LDA gives trigonal Ge3N4 (P31c, #159) (+3.6% uniaxial strain along [0001]) a hole effective mass (harmonic mean over directions) of 1.563 m_e.

r2SCAN gives tetragonal Sc2AsPO8 (I-4m2, #119) (+1.5% biaxial strain in the (001) plane, other dimensions held) a hole effective mass (harmonic mean over directions) of 3.387 m_e, an E_strained − E_unstrained of 4.242 meV per atom and a mean biaxial stress (tension positive) of 4.480 GPa.

PBE predicts that a nanosheet of PbO has a hole effective mass (harmonic mean over directions) of 1.719 m_e.

PBEsol gives orthorhombic GeSnO3 (Amm2, #38) a hole effective mass (harmonic mean over directions) of 1.498 m_e.

r2SCAN predicts that La2Zr2O7 (Fd-3m) (+4.5% uniaxial strain along [001]) has a hole effective mass (harmonic mean over directions) of 0.830 m_e, an E_strained − E_unstrained of 19.09 meV per atom and a tension-positive uniaxial stress of 9.797 GPa.

r2SCAN gives monoclinic GaAsP2Se6 (P21, #4) a hole effective mass (harmonic mean over directions) of 0.651 m_e.

PBEsol gives monoclinic Cd2Zn2S3Se (Pm, #6) a hole effective mass (harmonic mean over directions) of 0.301 m_e.

SCAN predicts that monoclinic ZrGeSiO6 (P2, #3) (remark: doubtful) has a hole effective mass (harmonic mean over directions) of 2.626 m_e.

r2SCAN+D3(BJ)-ATM gives triclinic Li2H6SeSO10 (P1, #1) (+1.6% biaxial strain in the (010) plane, other dimensions held) (remark: doubtful: this method may have relaxed the cell to another structure than the given one) a hole effective mass (harmonic mean over directions) of 4.585 m_e, an E_strained − E_unstrained of 1.199 meV per atom and a mean biaxial stress (tension positive) of 1.212 GPa.

LDA predicts that AlB2N3 (Cm) (-1.2% biaxial strain in the (001) plane) has a hole effective mass (harmonic mean over directions) of 1.034 m_e, an E_strained − E_unstrained of 4.832 meV per atom and a mean biaxial stress (tension positive) of -7.160 GPa.

PBEsol predicts that tetragonal BaSrTi2O6 (I4mm, #107) (+4.5% uniaxial strain along [100], other dimensions held) (remark: doubtful) has a hole effective mass (harmonic mean over directions) of 1.192 m_e.

TPSS gives orthorhombic ordered Ge0.25Si0.75O2 (Cmmm, #65) a hole effective mass (harmonic mean over directions) of 1.254 m_e.

r2SCAN predicts that zincblende BeS (F-43m, #216) (-3% uniaxial strain along [001]) has a hole effective mass (harmonic mean over directions) of 0.455 m_e, an E_strained − E_unstrained of 5.168 meV per atom and a tension-positive uniaxial stress of -3.724 GPa.

PBE gives orthorhombic CrVO4 (Cmcm) (-1.5% uniaxial strain along [001]) (remark: doubtful) a hole effective mass (harmonic mean over directions) of 1.868 m_e.

PBE predicts that monoclinic AlGa2N3 (Cc, #9) (-1% uniaxial strain along [100]) has a hole effective mass (harmonic mean over directions) of 0.529 m_e, an E_strained − E_unstrained of 0.939 meV per atom and a tension-positive uniaxial stress of -2.647 GPa.

PBE gives trigonal TiSiO4 (P-3m1, #164) (on the lattice of HfSiO4) a hole effective mass (harmonic mean over directions) of 1.683 m_e.

revTPSS gives YBi2O4Cl (P4/mmm) (+0.75% uniaxial strain along [001]) a hole effective mass (harmonic mean over directions) of 0.950 m_e, an E_strained − E_unstrained of 0.153 meV per atom and a tension-positive uniaxial stress of 0.598 GPa.

LDA gives cubic Bi2O3 (Fd-3m, #227) a hole effective mass (harmonic mean over directions) of 2.308 m_e.

r2SCAN predicts that Li2BaTa2O7 (I4/mmm) (-0.75% uniaxial strain along [110]) (remark: doubtful) has a hole effective mass (harmonic mean over directions) of 1.424 m_e.

PBEsol gives LaLuAl2O6 (I-42m) a hole effective mass (harmonic mean over directions) of 1.064 m_e.

LDA predicts that orthorhombic Hg2Mg2SeSTe2 (Pmm2, #25) has a hole effective mass (harmonic mean over directions) of 0.158 m_e.

mBJ gives monoclinic GeSi2 (Cm, #8) a hole effective mass (harmonic mean over directions) of 0.236 m_e.

LDA gives trigonal In4Te2SeS (P3m1, #156) (-4.5% biaxial strain in the (0001) plane) (remark: doubtful: the gap is so narrow that the bands may be inverted) a hole effective mass (harmonic mean over directions) of 0.238 m_e.

BLYP gives rhombohedral Ba2HgB2O6 (R-3m, #166) a hole effective mass (harmonic mean over directions) of 1.484 m_e.